Calculated properties

CaSrBa2Li2Si2N6 (space group C2/c) / DD-r2SCANH with spin-orbit coupling / Eg^dir − Eg (DD-r2SCANH) 0.02 eV
NbReO6 (space group P21/m) / DD-r2SCANH with spin-orbit coupling / Eg^dir − Eg (DD-r2SCANH) 0.00 eV
Al3CuPN5 (space group C2221) / DD-r2SCANH with spin-orbit coupling / Eg^dir − Eg (DD-r2SCANH) 0.43 eV
Ac2Sn2O7 (space group Fd-3m) / DD-r2SCANH with spin-orbit coupling / Eg^dir − Eg (DD-r2SCANH) 0.00 eV